Computed values

compound	space group	case	functional	electron affinity [eV]
hexagonal AgCaAs	P63/mmc	(11-20) facet, 4.4 Å thin film	PBEsol	3.59